First-principles data

According to r²SCAN, harmonic, the palladium cadmium hydride Pd3CdH (space group Pm-3m, No. 221) (element: H) has a r2SCAN rms vibrational amplitude of H per Cartesian direction at 298 K of 0.262 Å.